Computed values

When the LiCaSb(001) surface (space group #62) (8.2 Å thin film) is calculated with DFT (PBEsol), the E_vac − E_CBM is 2.0 eV. We ran HISS on a sheet of AgNCO (space group P21/m) (3 layers) and found that its E_vac − E_CBM is 4.0 eV. When the (11-20) surface of RaSr2S3 (space group P-3m1) (8.7 Å film) is calculated with HSE06 hybrid DFT, the E_vac − E_CBM is 1.6 eV. When a (11-20) film of RbBS2 (about 8 Å thick) is calculated with DFT (PBEsol), the E_vac − E_CBM is 1.4 eV. When the (11-20) surface of MgHgI2 (space group R-3m) (6.1 Å film) is calculated with optPBE-vdW, the E_vac − E_CBM is 3.1 eV. When the (001) surface of RbHgSbSe3 (space group P21/c) (8.4 Å film) is calculated with PBEsol+D3, the E_vac − E_CBM is 2.5 eV. When the alpha-lithia(311) surface (13.8 Å thin film) is calculated with r2SCAN+D3(BJ)-ATM, the E_vac − E_CBM is 1.2 eV. We ran vdW-DF2 on the InBNP(010) surface (space group #8) (7.5 Å thin film) and found that its E_vac − E_CBM is 4.6 eV.